{"formula": "GdNb6Sn5", "sg": "R-3m", "xc": "PBE+U", "largest spin moment on one atom [μB]": 6.920}